formula & symmetry & system & method & remark & result \\
\hline
aqueous-phase reaction of HF with Si(OH)3-Si(SiH3)3 (Si cluster model) that breaks the Si-Si bond & - & 3 further explicit waters, etchant at 1 mol/L, associative path & r2SCAN-D4/SMD//B3LYP-D4 & this method missed its lab check; in ωB97M-V/SMD it lies below a neighboring minimum, so is no barrier from that side & relative Gibbs energy of the third transition state (hydrogen transfer, 25 °C, separated reactants = 0) 15.4 kJ/mol \\
monoclinic HfO2 & P21/c & Mn on Hf's site, charge -2, 5 unpaired electrons & DFT-PBEsol & - & Mn–O distance (7th nearest O atom) 2.40 Å; bond-stretching force constant k between Mn and its 7th closest O atom -0.5 eV/Å² \\
Ir(cyclo[CCH2CH2CHCHCH2CH2CH])(MeCp)* → Ir(MeCp)* + cyclo[CCH2CH2CHCHCH2CH2CH]* on Ir(211) & - & - & harmonic transition-state theory on r2SCAN+rVV10//rev-vdW-DF2 & the same calculation in rev-vdW-DF2 missed its lab check on barriers; an adsorbate's ring lies on the surface, and has nearly left its metal & log10 of the forward rate coefficient in s⁻¹ at 200 °C 12.3; log10 of the forward rate coefficient in s⁻¹ at 300 °C 12.3; log10 of the forward rate coefficient in s⁻¹ at 400 °C 12.4 \\
hydroxylated wurtzite ZnO(10-10) with 3.0 terminal OH, 3.0 bridging OH and 3.0 H2O per nm² & - & Zn atom (in C2H5Zn; bonded to C, and to 2 O of the surface) of the adsorbed product of the step O-H* + ZnEt2 → O-ZnEt* + C2H6, coverage 0.75 per nm² & PBEsol ΔSCF on r2SCAN+rVV10 geometries & its lab check passed, but had no case like this; the product may have lower forms & zinc 2p3/2 core-electron binding energy shift (ΔCEBE) from the same level in the substrate 0.99 eV \\
gas-phase protonolysis RuOF4 + (CH3)2NNH2 → RuO(CH3N(CH3)NH)F3 + HF & - & - & PW6B95-D3(BJ)//ωB97X-D3(BJ) & the same calculation in ωB97M-V missed its lab check on activation energies & 298 K activation enthalpy for the singlet channel measured from the separated-reactant asymptote -86.2 kJ/mol \\
vapor-phase HI addition to VOCl3 producing V(OH)Cl3I & - & - & transition-state theory with Eckart tunneling on ωB97M-V//ωB97X-D3(BJ) & not checked against measurements; may be far slower at low pressure & log10 of the bimolecular rate constant in cm³/(molecule·s) at 100 °C (high-pressure limit) -29.8; log10 of the bimolecular rate constant in cm³/(molecule·s) at 200 °C (high-pressure limit) -26.3; log10 of the bimolecular rate constant in cm³/(molecule·s) at 300 °C (high-pressure limit) -24.0; log10 of the bimolecular rate constant in cm³/(molecule·s) at 400 °C (high-pressure limit) -22.4 \\
tetragonal HfO2 in P42/nmc with Mg at 3.12% of the cation sites, compensating O vacancies at 1.56% and non-compensating O vacancies at 1.56% of the O sites & - & stress-free, one quasi-random Hf31MgO62 cell & DFT (r2SCAN) & not checked against measurements; the tetragonal cell is distorted, and is tetragonal only on average & minimum pseudocubic lattice parameter 5.060 Å; b_pc (a_pc ≤ b_pc ≤ c_pc) 5.090 Å; long-axis lattice parameter of the pseudocubic cell 5.173 Å \\
the gas-phase insertion RuCl4 + SiH2 → Ru(SiH2Cl)Cl3 & - & - & ωB97X-D3(BJ) & - & Hirshfeld atomic charge q(Ru) in the product 0.42 e; Hirshfeld atomic charge q(Si) in the product 0.23 e \\
SiF3I on Si-terminated Mo5Si3(110) & - & - & optB88-vdW//rev-vdW-DF2 & the same calculation in rev-vdW-DF2 missed its lab check & E_ads (negative if bound) -0.40 eV; formation energy referenced to gas-phase HF, SiH4, HI and H2 -5.00 eV \\
aqueous Sc-O scission with F⁻ as the etching species (ScCl2(H2O)-OSc(OH)2(H2O) cluster for Sc2O3) & - & 3 further explicit waters, etchant at 1 mol/L, a path on which the metal first binds the new group & ωB97M-V/SMD//B3LYP-D4 & this method missed its lab check; another path, with a much lower barrier, may be taken instead; the metal has fewer neighbors than in many solids, so may react far more easily than its film; the metal may hold too few waters; ωB97M-V's barriers on metals are below measured ones; forms with a further bridge, which can be much lower, were left out & Gibbs free energy barrier at 25 °C (largest rise from the reactants or any preceding minimum) 51.1 kJ/mol; log10 of the reaction rate per bond in 1/s from the Eyring equation at 25 °C with 1 M etchant 3.8 \\
interstitial H close to the interface of Al2O3 on the In-terminated (001) surface of InP & - & 0.3 Å into the InP from interface 2, the lower cation-terminated (001) face of InP against Al2O3, bonded to 1 O at charge +1, bonded to 1 O at charge -1 & TASK & one site in one model; includes a wider rearrangement of the stack; the H stays a proton, with its electrons on the stack's own atoms; the same calculation in HSE06 missed its lab check & thermodynamic charge-state transition energy (+1/0) from the valence band top of InP 1.55 eV \\
monoclinic ZrO2 & P21/c & Se on O's site, on the O site with 3 Zr neighbours at a mean 2.09 Å, net spin 0 μB at charge 0 and 1 μB at charge -1 & HISS & the host also self-traps holes; such values missed their lab check & emission bandwidth at 0 K for hole capture by a center of charge -1 0.54 eV \\
product complex of the gas-phase ligand exchange Nb(N(CH3)2)5 + AlH(CH3)2 → NbH(N(CH3)2)4 + Al(N(CH3)2)(CH3)2 & - & singlet & ωB97X-D3(BJ) & - & Nb–N separation for the bond that undergoes scission in the reaction 2.36 Å; MBO of the Nb–N bond that breaks in the reaction 0.43; Al–H separation for the bond that undergoes scission in the reaction 2.47 Å; MBO of the Al–H bond that breaks in the reaction 0.00; Nb–H separation for the bond created by the reaction 1.72 Å; Mayer bond order of the Nb–H bond formed in the reaction 0.85 \\
the aqueous oxidation of the Ge-Si bond of Ge(OH)3-SiH3 (a cluster model of SiGe) by H2O2 with HCl & - & 3 further explicit waters, etchant at 1 mol/L, its parts already together, multistep oxidation & ωB97M-V/C-PCM//B3LYP-D4 & this method missed its lab check & G(product complex) − G(separated reactants) at 25 °C -442.9 kJ/mol \\
bare Si(100) surface, p(2×2) buckled-dimer reconstruction & - & reaction AlCl3 → AlCl2* + Cl* (dissociative adsorption), 1.18 nm² cell & r2SCAN+rVV10 & the saddle may be that of another motion; so low a frequency is only rough & lower limit of the transition-state imaginary vibrational frequency 28 1/cm \\
zircon (ZrSiO4) & - & P incorporated on the Si sublattice (PSi), charge 0, spin 1/2, about Cs symmetry, nucleus: Zr with 8 O at 2.19 to 2.33 Å, with the most spin & hybrid DFT (HSE06) & hardly checked against measurements for such a metal; this charge is never the stable one; the orbital term is left out, and may be large; the isotropic part lacks core polarization & axial hyperfine parameter b of ⁹¹Zr (defined by A∥ = a + 2b) 27.3 MHz \\
gaseous BMe(NH3) & - & name: ammine(methyl)boron & binary-encounter-Bethe (BEB) theory on G0W0 levels//ωB97X-D3(BJ) & not checked against measurements & electron energy at the ionization cross section maximum 62 eV \\
TaN & P-6m2 & cleavage through a sheet of F on N sites in the (10-10) plane, WC-type structure, 2.95 F per nm² or 1 per 4 primitive cells of the plane, neutral cell, cut between atomic planes 1.70 Å apart, with N outermost on one side and Ta on the other & DFT (r2SCAN) & r2SCAN probably overstates the clean faces' magnetism & rigid-body separation energy E_sep at a crack opening of 0.25 Å 0.522 J m⁻²; rigid-body separation energy E_sep at a crack opening of 0.45 Å 1.350 J m⁻²; rigid-body separation energy E_sep at a crack opening of 0.54 Å 1.759 J m⁻²; rigid-body separation energy E_sep at a crack opening of 0.65 Å 2.258 J m⁻²; rigid-body separation energy E_sep at a crack opening of 0.9 Å 3.218 J m⁻²; rigid-body separation energy E_sep at a crack opening of 1.4 Å 4.028 J m⁻² \\
amorphous InZnO_x (In/Zn = 2/1) & - & O atom (bonded to 3 In and 1 Zn at 2.01 to 2.25 Å), defect-free, quenched sample 7 & HSE06 on r2SCAN geometries & such values missed their lab check; a learned potential made the glass & ¹⁷O quadrupolar coupling constant C_Q 2.69 MHz \\
otherwise H-passivated Ge(110) surface & - & reaction Si2H5* + H* → SiH2* + SiH4(g) (elimination from an adsorbed fragment; the group's SiH3 leaves with the other site's H) at two bonded surface atoms (Ge-Si2H5 and Ge-H), 1.36 nm² cell & r2SCAN+rVV10 & other bonds change too & ΔE_ZPE of the reaction, with the products at infinite separation -0.03 eV \\
the reaction SiH3N(CH3)2* → SiH2N(CH3)2* + H* on Si-terminated TaSi2(10-12) precovered with 7.9 CH3 per nm² & - & 1.53 nm² cell & harmonic transition-state theory on RPBE//rev-vdW-DF2 & the layer has a lower arrangement that the search missed; the surface itself rearranges; may be too fast, as any rise to the separated fragments isn't counted & decadic logarithm of the reactive sticking coefficient at 300 °C in the absence of blocking by the layer -27.8 \\
Ni2Al3 & P-3m1, trigonal & freestanding 0.2 nm (11-20) film, 1 atomic layer & PBEsol on rescaled r2SCAN geometries & not checked against measurements & energy per atom relative to the bulk crystal at 0 K 1.517 eV/atom; excess energy normalized by the nominal surface area at 0 K 1.80 J m⁻² \\
amorphous GaZnO_x (Ga/Zn = 2/1) & - & Ga atom (bonded to 4 O; 3.65 Å from the defect) at interstitial H (charge +1; as a hydroxyl; nearest metals Ga at 2.4 Å, Zn at 2.5 Å, Zn at 2.6 Å, Ga at 2.8 Å and Ga at 3.1 Å) & HSE06 on r2SCAN geometries & such values missed their lab check; a learned potential made the glass & C_Q(⁷¹Ga) -16.9 MHz \\
bare β-Si3N4(0001) & - & Si atom (in SiH2; bonded to 2 H, and to N and Si of the surface) of reacted Si2H6 (split into SiH2 (on N and Si), H (on Si) and SiH3 (on N and Si)), coverage 0.67 per nm² & r2SCAN ΔSCF on r2SCAN+rVV10 geometries & its lab check passed, but had no case like this; the surface is metastable, as it has a lower form; other products may be lower & BE(Si 2p3/2) relative to E_vac of the surface prior to adsorption (single-line experimental calibration) 106.23 eV; silicon 2p3/2 core-electron binding energy shift (ΔCEBE) from the same level in the substrate -0.58 eV; initial-state part of BE(Si 2p3/2) − BE(substrate Si 2p3/2) -0.60 eV; final-state contribution to the Si 2p3/2 core-level shift relative to the substrate peak 0.02 eV \\
self-trapped holes (a peroxide at charge +2) in amorphous Ga-Zn oxide (Ga:Zn = 1:2) & - & mean over sites at the top of the valence band & HSE06 (relaxed in HSE06) & a learned potential made the glass; not checked against measurements, and a related check on crystals missed & E_c − ε(+2/0) 2.17 eV; E_c − ε(+2/+1) 2.05 eV; E_c − ε(+1/0) 2.41 eV; ε(+2/0) − E_v 0.59 eV; ε(+2/+1) − E_v 0.74 eV; ε(+1/0) − E_v 0.38 eV \\
Sn–O bond cleavage in Sn(OH)3-OSn(OH)3 (a cluster model of SnO2) by H2SO4 in aqueous solution & - & 3 further explicit waters, etchant at 1 mol/L, its parts already together, a path on which the metal first binds the new group & r2SCAN-D4/SMD//B3LYP-D4 & this method missed its lab check; includes the metal's uptake of water; the metal may hold too few waters; forms with a further bridge, which can be much lower, were left out & G(product complex) − G(separated reactants) at 25 °C -109.3 kJ/mol \\
Mn/Zn(0001) (single adatom) & - & - & r2SCAN+rVV10 & this method missed its lab check on metal adatoms; functionals disagree on its spin & atomic adsorption energy with respect to the isolated atom (negative means binding) -1.390 eV \\
Ag/Al(110) (single adatom) & - & - & DFT-PBEsol & the same calculation in r2SCAN+rVV10 missed its lab check on metal adatoms & atomic adsorption energy with respect to the isolated atom (negative means binding) -3.200 eV \\
4H-SiC (space group P6₃mc) in which Tl replaces 2.78% of the C atoms (1.3×10²¹ cm⁻³) & - & periodic array of neutral dopants, site beside 4 Si (hexagonal), at the undoped r2SCAN lattice, site symmetry 3m, no spin-orbit coupling & DFT (r2SCAN) & not checked against measurements; another form is close in energy, and other methods may prefer it & change in energy on doping of the lowest minority-spin level arising from the splitting of the conduction band edge -1.468 eV; spectral wt. (lowest CB-edge sublevel, minority spin) 7 %; dopant-induced shift ΔE of the second-lowest sublevel of the minority-spin conduction-band edge -0.005 eV; spectral weight of the next-to-lowest minority-spin level formed by the splitting of the bottom of the conduction band 68 %; ΔE on doping of the third-lowest level into which the CB edge splits, minority spin 0.160 eV; spectral weight of level 3 (third-lowest in energy) of the split conduction band edge, minority spin 17 % \\
short-circuited IrO2(100)/Hf0.5Zr0.5O2(001)/IrO2(100) capacitor with a polar Pca2_1 film and O-terminated electrodes & - & 8 cation planes thick, ordered alloy, rutile IrO2 strained to fit the film, abrupt single-domain model, polarization counted from cubic fluorite, with 1/2 O removed for each outermost cation at its top interface, polarized toward the top interface & r2SCAN+rVV10 & not checked against measurements; an electrode reconstructed; the film became distorted at an interface; the reference film became distorted at an interface & Φ_n(top interface) − Φ_n(stoichiometric top interface) -0.02 eV \\
zinc-blende GeSi & F-43m, cubic & interstitial Pt (Pt_i), ordered model, neutral & HSE06 (partly with r2SCAN force constants) + T-matrix and Boltzmann transport & the same calculation in r2SCAN missed its lab check; may not be converged in the phonon mesh; from a small supercell, whose images affect the defect strongly; the real, disordered material conducts heat much less well; rough, as an atom is too loosely held to be harmonic & defect concentration at which κ_latt(300 K) is 10% below its defect-free value 6.7e+17 per cm³; defect concentration at which κ_latt(300 K) is 50% below its defect-free value 1.5e+19 per cm³ \\
MFM capacitor at 0 V (ferroelectric: tetragonal P4mm PbZr0.5Ti0.5O3 (001), both electrodes: V (001)) & - & 16 cation planes thick, ending in (Zr,Ti)O2 below and PbO above, ordered alloy, bcc V strained to fit the film, single domain, polarized away from the top interface, at the interface that the polarization points toward & r2SCAN+rVV10 & not checked against measurements; the electrode is strained by up to 5.3%; an interface reacted & areal density of O(film)–V(electrode) contacts 12.6 per nm²; minimum d(O–V) across the interface (film O, electrode V) 2.04 Å; average contact length d_avg from oxygen in the film to vanadium in the electrode 2.05 Å; areal density of Ti(film)–V(electrode) contacts 15.7 per nm²; minimum d(Ti–V) across the interface (film Ti, electrode V) 2.72 Å; average contact length d_avg from titanium in the film to vanadium in the electrode 2.85 Å \\